- Co dopant in an asymmetrical Σ9 [1-10] (111)/(-1-15) tilt grain boundary of FCC Cu, Cu-site substitution, d = 3.5 Å from the GB plane, GB area per solute 1.00 nm²: r2SCAN (remark: this method missed its lab check) impurity segregation energy with respect to the substitutional position in bulk Cu (negative = attractive) 0.03 eV
- germanium at the coincidence-lattice interface of copper (111) with the nitrogen-terminated (111) face of TiN, solute coverage 1 atom per 0.66 nm², 4:3 coincidence cell, 30° rotation, TiN strained -2.4% and -2.4%: r2SCAN (remark: not checked against measurements; an idealized interface, with no sites tried inside the TiN) ΔE_seg for the most stable segregation site, bulk Cu substitutional reference (negative = attractive) 0.06 eV
- Pd at the Cu(111)/β-Si3N4(0001) coincidence interface, solute coverage 1 atom per 0.50 nm², 9:1 coincidence cell, 0° rotation, Si3N4 strained -0.3% and -0.3%: RPBE (remark: not checked against measurements; an idealized interface, with no sites tried inside the Si3N4) ΔE_seg for the most stable segregation site, bulk Cu substitutional reference (negative = attractive) -0.14 eV
- Co segregant at the Ta-terminated Cu(111)/WC-type TaN(0001) coincidence interface, solute coverage 1 atom per 0.66 nm², 4:3 coincidence cell, 30° rotation, TaN strained -0.6% and -0.6%: r2SCAN (remark: not checked against measurements; an idealized interface, with no sites tried inside the TaN) ΔE_seg for the most stable segregation site, bulk Cu substitutional reference (negative = attractive) -0.30 eV